Relaxed structures from a DFT study of Ni on In's site at the P core of the 30° Shockley partial in InP (F-43m)

They can include metastable forms and reference structures, such as a clean host or a free molecule. Learned potentials proposed many of the starting structures, and made any amorphous part.

The defect in the dipole's cell (In287NiP288, charge -2, net moment 1 μB), relaxed in r2SCAN:
576
Lattice="22.3452 -20.4671 0.9988 21.172 20.4671 -0.9253 0 0 16.707" pbc="T T T"
P 13.006 9.772 -0.411
In 27.546 7.225 -0.257
P 27.516 9.781 -0.256
In 15.431 10.617 -0.281
In 29.91 10.66 -0.341
P 15.469 13.184 -0.251
P 17.882 6.369 -0.235
P 25.141 6.375 -0.197
In 20.296 7.215 -0.197
P 20.283 9.775 -0.209
In 22.696 10.627 -0.204
P 22.707 13.184 -0.162
In 17.893 14.037 -0.173
In 25.115 14.043 -0.199
In 25.21 3.818 -0.138
P 17.971 16.597 -0.077
P 25.148 16.596 -0.113
In 20.397 17.468 -0.055
In 22.927 0.412 0.022
In 27.996 -2.981 0.234
In 13.552 -2.941 0.298
P 30.531 -7.233 0.391
P 32.978 -3.743 0.368
In 11.177 -6.518 0.479
In 32.952 -6.326 0.482
P 11.238 -4.015 0.478
P 8.743 -7.27 0.622
In 6.371 -2.989 0.736
In 35.42 -2.93 0.849
P 6.424 -0.434 0.86
In 4.095 0.465 0.99
P 42.969 -0.44 1.103
In 40.575 0.424 1.169
P 4.415 3.004 1.248
P 35.622 -0.395 1.281
In 6.878 3.824 1.299
P 6.928 6.386 1.421
In 35.926 3.889 1.519
P 9.989 -0.612 1.592
P 35.969 6.441 1.559
In 9.379 7.175 1.597
P 11.89 2.907 1.706
P 33.521 3.128 1.689
In 31.144 7.295 1.703
P 31.13 9.839 1.731
In 11.798 10.659 1.657
In 14.289 3.802 1.819
P 14.241 6.371 1.753
P 28.761 6.389 1.826
In 16.659 7.215 1.843
P 16.654 9.779 1.82
In 26.313 10.633 1.839
P 19.167 2.971 1.942
In 28.822 3.828 1.887
P 21.518 6.372 1.899
In 23.928 7.221 1.891
P 23.904 9.779 1.882
In 19.072 10.627 1.878
P 19.097 13.188 1.919
P 26.313 13.187 1.877
In 21.513 14.045 1.935
P 31.265 -0.454 1.977
In 12.292 0.377 2.041
P 26.424 2.97 1.955
In 21.576 3.814 1.962
P 21.578 16.603 2.03
In 23.994 17.472 2
P 24.17 -0.441 2.108
In 19.299 0.418 2.118
In 26.569 0.415 2.07
P 16.9 -0.43 2.154
P 19.532 -17.482 2.3
In 21.942 -16.62 2.251
P 22.009 -14.061 2.337
In 24.428 -13.213 2.342
In 21.991 -6.39 2.34
P 21.925 -3.836 2.263
In 17.084 -2.975 2.301
In 24.337 -2.993 2.269
In 33.509 0.661 2.331
In 17.2 -13.187 2.399
P 24.447 -10.652 2.373
P 17.2 -10.635 2.429
In 19.609 -9.79 2.377
In 26.871 -9.811 2.416
P 19.581 -7.236 2.36
P 26.858 -7.249 2.385
In 14.746 -6.384 2.448
P 14.697 -3.839 2.407
P 29.233 -3.84 2.356
In 31.654 -2.953 2.392
In 29.281 -6.4 2.459
In 9.978 -3.055 2.454
P 31.732 -10.703 2.556
In 12.372 -9.799 2.566
P 12.351 -7.254 2.604
P 34.166 -7.226 2.597
In 7.542 -6.417 2.718
In 36.6 -6.406 2.825
P 7.576 -3.873 2.779
In 7.876 0.42 2.792
P 36.663 -3.843 2.919
In 39.111 -3.011 3.018
P 2.99 -0.436 3.099
P 39.373 -0.46 3.238
In 0.602 0.434 3.162
In 36.983 0.375 3.351
P 8.141 2.929 3.381
P 37.099 2.96 3.572
In 10.61 3.703 3.733
P 10.588 6.298 3.725
In 34.772 7.278 3.665
In 32.378 3.99 3.805
P 32.343 6.518 3.795
In 13.003 7.198 3.824
P 13.008 9.78 3.769
In 29.927 10.669 3.832
P 17.884 6.369 3.946
In 27.553 7.24 3.916
P 27.525 9.795 3.919
In 15.431 10.629 3.898
P 15.459 13.196 3.927
P 15.519 2.965 3.961
P 30.034 2.969 3.962
In 17.938 3.807 4.021
In 25.208 3.821 4.034
P 25.148 6.379 3.976
In 20.3 7.217 3.983
P 20.287 9.778 3.968
In 22.701 10.633 3.974
P 22.721 13.194 4.014
In 17.885 14.039 4.009
In 25.133 14.057 3.979
In 30.12 0.388 4.105
P 22.807 2.97 4.058
P 17.951 16.598 4.113
P 25.204 16.618 4.063
In 20.374 17.464 4.127
P 27.73 -0.452 4.196
P 20.562 -0.436 4.195
In 15.644 0.414 4.227
In 22.955 0.416 4.182
P 23.135 -17.474 4.338
In 25.561 -16.616 4.341
In 20.711 -2.986 4.345
P 13.211 -0.429 4.349
In 18.319 -16.626 4.397
P 25.634 -14.056 4.435
In 20.799 -13.208 4.431
P 23.207 -7.243 4.437
P 18.313 -3.839 4.381
P 25.563 -3.847 4.377
In 27.982 -2.995 4.418
P 18.389 -14.063 4.475
In 28.065 -13.215 4.499
P 20.812 -10.648 4.464
P 28.095 -10.649 4.517
In 15.999 -9.789 4.529
In 23.228 -9.8 4.458
P 15.969 -7.241 4.521
In 18.372 -6.389 4.451
In 25.627 -6.403 4.462
P 32.993 -3.732 4.541
In 13.479 -2.97 4.479
P 13.599 -10.648 4.621
In 30.528 -9.808 4.624
P 30.537 -7.229 4.566
In 11.117 -6.334 4.67
In 32.957 -6.319 4.656
P 11.055 -3.75 4.682
P 8.737 -7.249 4.799
In 6.453 -2.988 4.906
In 35.461 -2.972 5.019
P 6.758 -0.43 4.995
In 4.316 0.426 5.137
In 33.595 0.655 5.131
P 42.89 -0.443 5.292
In 40.501 0.427 5.372
P 4.453 2.984 5.414
P 35.841 -0.472 5.483
In 6.9 3.81 5.464
P 6.938 6.377 5.586
In 35.952 3.899 5.677
P 35.976 6.448 5.741
In 9.376 7.193 5.784
In 11.798 10.666 5.837
P 11.84 2.884 5.934
P 33.564 3.107 5.862
P 14.228 6.354 5.942
In 31.138 7.304 5.901
P 31.128 9.845 5.914
In 14.271 3.782 6.029
In 28.81 3.833 6.029
P 28.755 6.393 5.999
In 16.652 7.208 6.023
P 16.65 9.774 5.995
In 26.312 10.626 6.017
P 19.184 2.974 6.124
P 26.414 2.97 6.128
In 21.592 3.817 6.141
P 21.524 6.375 6.076
In 23.934 7.221 6.065
P 23.904 9.777 6.059
In 19.07 10.623 6.054
P 19.099 13.184 6.091
P 26.305 13.179 6.061
In 21.515 14.044 6.107
P 31.47 -0.382 6.179
P 21.583 16.603 6.195
In 23.997 17.481 6.16
P 16.958 -0.435 6.281
P 24.14 -0.445 6.296
In 19.349 0.421 6.266
In 26.53 0.415 6.268
In 21.927 -16.617 6.43
P 21.921 -3.837 6.449
P 19.514 -17.48 6.476
P 22.003 -14.058 6.514
In 24.421 -13.202 6.52
P 24.448 -10.642 6.549
P 19.578 -7.235 6.545
In 21.989 -6.391 6.522
P 14.704 -3.848 6.546
P 29.261 -3.818 6.528
In 17.095 -2.984 6.457
In 24.332 -2.995 6.451
In 17.206 -13.182 6.577
P 17.2 -10.629 6.616
In 19.61 -9.788 6.559
In 26.874 -9.8 6.597
P 26.868 -7.237 6.561
In 14.757 -6.397 6.612
In 29.294 -6.383 6.634
In 31.683 -2.909 6.568
In 12.126 0.399 6.576
P 31.732 -10.692 6.734
In 12.375 -9.811 6.704
P 12.357 -7.266 6.699
P 34.164 -7.222 6.775
In 7.535 -6.438 6.909
In 9.942 -3.087 6.922
In 36.598 -6.406 7.016
P 7.538 -3.895 7.002
P 36.651 -3.846 7.127
In 39.092 -2.995 7.208
P 3.016 -0.424 7.191
In 7.7 0.445 7.238
In 0.622 0.435 7.28
P 39.315 -0.442 7.462
In 36.923 0.453 7.605
P 8.1 2.967 7.584
P 9.951 -0.62 7.764
P 37.099 3.009 7.761
In 34.76 7.291 7.842
P 10.576 6.313 7.908
P 13.007 9.784 7.946
In 10.582 3.725 7.975
In 32.363 3.908 7.953
P 32.352 6.462 7.962
In 12.997 7.204 8.013
In 29.911 10.653 8.015
P 15.548 2.97 8.144
P 29.997 3.003 8.127
P 17.891 6.384 8.124
In 27.547 7.222 8.098
P 20.286 9.781 8.146
P 27.515 9.778 8.098
In 15.434 10.624 8.078
P 15.47 13.189 8.104
In 30.175 0.454 8.209
P 22.807 2.967 8.243
In 17.955 3.827 8.198
In 25.211 3.818 8.217
P 25.141 6.374 8.157
In 20.307 7.222 8.16
In 22.698 10.629 8.152
P 22.705 13.186 8.193
In 17.895 14.04 8.183
In 25.113 14.041 8.159
P 25.142 16.595 8.243
P 27.782 -0.435 8.34
P 17.972 16.599 8.278
In 20.398 17.469 8.301
P 20.528 -0.43 8.395
In 15.848 0.431 8.398
In 22.93 0.412 8.375
P 23.142 -17.474 8.502
In 25.57 -16.618 8.501
In 20.694 -2.982 8.525
P 13.508 -0.464 8.545
In 18.331 -16.617 8.583
P 25.636 -14.058 8.6
In 20.803 -13.204 8.611
P 20.819 -10.646 8.641
In 23.234 -9.797 8.636
P 23.216 -7.24 8.612
In 18.357 -6.382 8.631
In 25.634 -6.395 8.637
P 18.29 -3.829 8.564
P 25.576 -3.838 8.551
In 27.996 -2.98 8.586
P 18.393 -14.057 8.654
In 28.07 -13.228 8.671
P 28.095 -10.658 8.692
In 15.982 -9.778 8.711
P 15.948 -7.223 8.714
P 30.532 -7.232 8.744
P 32.978 -3.743 8.721
In 13.558 -3.015 8.669
P 13.573 -10.621 8.803
In 30.525 -9.81 8.806
In 11.183 -6.551 8.845
In 32.953 -6.326 8.837
P 11.233 -4.041 8.857
P 8.742 -7.276 8.978
In 6.364 -2.998 9.101
In 35.42 -2.929 9.203
P 6.41 -0.438 9.237
In 4.078 0.467 9.353
P 42.969 -0.439 9.456
In 40.575 0.424 9.523
P 35.622 -0.395 9.634
P 4.414 3.005 9.6
In 6.878 3.822 9.674
P 6.927 6.385 9.776
In 35.926 3.89 9.872
P 35.969 6.441 9.913
P 10.006 -0.625 10.009
P 33.521 3.129 10.042
In 9.374 7.185 9.984
In 11.797 10.661 10.02
P 11.879 2.902 10.104
P 14.238 6.371 10.118
In 31.146 7.297 10.058
P 31.132 9.842 10.089
In 14.283 3.802 10.208
In 28.824 3.829 10.241
P 28.762 6.39 10.181
In 16.657 7.215 10.205
In 23.931 7.223 10.246
P 16.654 9.78 10.176
P 23.905 9.78 10.237
In 19.072 10.628 10.234
In 26.314 10.633 10.195
P 26.313 13.187 10.233
P 31.264 -0.453 10.33
P 19.174 2.975 10.309
P 26.426 2.971 10.309
In 21.583 3.818 10.321
P 21.521 6.376 10.257
P 19.097 13.189 10.274
In 21.513 14.045 10.292
In 26.572 0.415 10.422
P 21.578 16.603 10.386
In 23.993 17.472 10.361
P 24.173 -0.44 10.461
In 19.326 0.423 10.491
In 21.941 -16.62 10.605
P 21.927 -3.836 10.617
In 24.338 -2.992 10.623
P 16.932 -0.42 10.555
In 12.29 0.394 10.637
P 19.531 -17.482 10.652
P 22.008 -14.061 10.69
In 24.427 -13.212 10.696
P 24.447 -10.652 10.726
In 19.61 -9.79 10.731
P 19.582 -7.236 10.713
P 26.858 -7.249 10.738
In 21.992 -6.39 10.693
P 29.233 -3.839 10.709
In 17.088 -2.968 10.656
In 31.654 -2.952 10.746
In 33.509 0.661 10.685
In 17.2 -13.188 10.752
P 17.201 -10.635 10.782
In 26.871 -9.81 10.772
In 14.745 -6.363 10.818
In 29.281 -6.399 10.813
P 14.692 -3.811 10.802
P 31.73 -10.695 10.915
In 12.376 -9.8 10.925
In 9.983 -3.083 10.851
P 12.357 -7.255 10.973
P 34.166 -7.224 10.953
In 7.544 -6.422 11.078
P 7.573 -3.877 11.138
In 36.601 -6.405 11.181
In 7.851 0.432 11.174
P 36.663 -3.843 11.273
In 39.111 -3.011 11.373
P 2.986 -0.436 11.462
In 0.599 0.434 11.518
P 39.373 -0.46 11.592
In 36.983 0.374 11.704
P 8.159 2.933 11.731
P 37.099 2.96 11.925
In 34.774 7.277 12.019
P 10.585 6.276 12.084
P 32.344 6.518 12.149
P 13.006 9.772 12.125
In 10.656 3.662 12.219
In 32.378 3.99 12.159
In 12.991 7.187 12.197
In 29.929 10.679 12.19
P 15.508 2.954 12.327
P 30.034 2.969 12.316
P 17.879 6.365 12.303
P 25.151 6.382 12.331
In 20.294 7.215 12.34
In 27.555 7.244 12.271
P 20.286 9.777 12.323
P 27.529 9.8 12.274
In 15.427 10.624 12.257
In 22.7 10.633 12.33
P 15.458 13.192 12.282
In 25.135 14.058 12.337
P 22.811 2.971 12.416
In 17.918 3.801 12.382
In 25.211 3.824 12.39
P 22.723 13.194 12.369
In 17.883 14.036 12.365
P 25.209 16.618 12.419
P 27.731 -0.451 12.549
In 22.967 0.418 12.54
In 30.121 0.389 12.458
P 17.95 16.596 12.468
In 20.373 17.463 12.482
P 20.578 -0.436 12.561
In 15.569 0.392 12.603
P 23.134 -17.474 12.691
In 25.56 -16.616 12.697
P 18.314 -3.837 12.735
P 25.563 -3.846 12.731
In 20.71 -2.987 12.7
In 18.319 -16.627 12.75
P 18.389 -14.063 12.828
P 25.633 -14.056 12.788
In 20.799 -13.208 12.784
P 20.813 -10.648 12.818
In 23.229 -9.8 12.811
P 23.207 -7.242 12.79
In 18.373 -6.385 12.804
In 25.627 -6.403 12.816
In 27.982 -2.995 12.772
In 28.066 -13.218 12.859
P 28.094 -10.65 12.871
In 16 -9.787 12.881
P 15.972 -7.24 12.877
P 30.535 -7.226 12.921
P 32.992 -3.731 12.895
In 13.473 -2.843 12.873
P 13.601 -10.649 12.979
In 30.526 -9.804 12.983
In 11.124 -6.313 13.036
In 32.956 -6.318 13.012
P 13.126 -0.312 12.972
P 11.079 -3.738 13.056
P 8.745 -7.239 13.157
In 6.461 -2.986 13.276
In 35.46 -2.972 13.374
P 6.756 -0.432 13.364
In 4.322 0.427 13.498
In 33.595 0.654 13.484
P 42.888 -0.443 13.647
In 40.499 0.427 13.726
P 35.842 -0.471 13.837
P 4.45 2.984 13.766
In 6.905 3.794 13.818
P 6.941 6.369 13.937
In 35.953 3.898 14.031
P 35.977 6.447 14.096
In 9.383 7.186 14.138
P 33.565 3.106 14.216
In 11.797 10.663 14.19
P 11.799 2.552 14.29
P 14.202 6.281 14.292
In 31.138 7.306 14.255
P 16.64 9.748 14.348
P 31.129 9.847 14.268
In 14.133 3.668 14.374
In 28.811 3.834 14.383
P 21.525 6.376 14.43
P 28.756 6.394 14.353
In 16.616 7.172 14.375
In 23.934 7.225 14.419
P 23.91 9.783 14.413
In 19.058 10.61 14.408
In 26.319 10.64 14.37
P 19.095 13.174 14.445
P 26.324 13.195 14.414
P 31.47 -0.382 14.533
P 19.182 2.972 14.476
P 26.415 2.971 14.483
In 21.587 3.818 14.494
In 21.511 14.04 14.461
P 21.583 16.6 14.548
In 23.998 17.479 14.514
P 16.958 -0.436 14.628
In 19.337 0.419 14.62
In 26.533 0.416 14.624
P 24.145 -0.445 14.655
P 19.514 -17.48 14.83
In 21.927 -16.617 14.784
P 21.922 -3.838 14.803
In 17.081 -2.978 14.808
In 24.332 -2.995 14.805
P 22.003 -14.058 14.867
In 17.207 -13.183 14.93
In 24.421 -13.202 14.874
P 24.448 -10.643 14.902
In 19.61 -9.788 14.912
P 19.579 -7.234 14.898
P 26.867 -7.238 14.915
In 21.989 -6.391 14.875
P 14.698 -3.844 14.897
P 29.26 -3.817 14.882
In 31.683 -2.908 14.922
Ni 12.063 0.346 14.926
P 17.202 -10.631 14.967
In 26.874 -9.801 14.951
In 14.754 -6.382 14.961
In 29.293 -6.382 14.989
P 31.731 -10.696 15.088
In 12.375 -9.806 15.059
P 12.36 -7.265 15.056
P 34.163 -7.224 15.129
In 7.554 -6.396 15.264
In 9.99 -2.927 15.27
In 36.597 -6.408 15.37
P 7.594 -3.852 15.361
P 36.65 -3.847 15.481
P 3.014 -0.426 15.545
In 39.091 -2.996 15.562
In 0.622 0.435 15.634
In 7.802 0.411 15.59
P 39.314 -0.442 15.816
P 8.093 2.958 15.936
P 10.149 -0.449 16.017
In 36.923 0.453 15.959
P 37.1 3.009 16.115
In 10.607 3.655 16.216
P 10.581 6.273 16.245
In 34.76 7.29 16.195
In 32.364 3.907 16.306
P 32.352 6.461 16.315
In 12.988 7.188 16.344
P 15.525 2.941 16.471
P 29.998 3.002 16.481
In 17.921 3.807 16.538
P 13.367 -0.449 16.603
In 30.176 0.454 16.563
P 22.806 2.967 16.594
P 20.526 -0.432 16.745
P 27.783 -0.435 16.696
In 15.723 0.382 16.702
P 23.142 -17.474 16.856
In 18.332 -16.617 16.937
In 25.572 -16.619 16.854
P 18.287 -3.829 16.914
P 25.576 -3.838 16.906
In 20.689 -2.983 16.877
P 18.394 -14.057 17.008
P 25.637 -14.059 16.954
In 20.803 -13.204 16.965
In 28.073 -13.232 17.018
P 28.095 -10.661 17.044
P 20.819 -10.646 16.995
In 23.233 -9.798 16.99
P 23.215 -7.24 16.967
In 18.356 -6.38 16.984
In 25.634 -6.396 16.991
In 15.983 -9.782 17.06
P 15.95 -7.231 17.055
P 13.573 -10.623 17.155
In 30.525 -9.811 17.157
